r2SCAN predicts that tetragonal Al5MgPt (space group P4/mmm) has an enthalpy of formation of -0.38 eV atom⁻¹.

r²SCAN+D3(BJ) gives orthorhombic C2TiW2 (space group Immm) an enthalpy of formation of -0.38 eV atom⁻¹.

AM05 gives tetragonal CuNa2O2Rb (space group I4/mmm) an enthalpy of formation of -1.11 eV atom⁻¹.

r2SCAN gives orthorhombic AgKO2 (space group Cmcm) an enthalpy of formation of -0.78 eV atom⁻¹.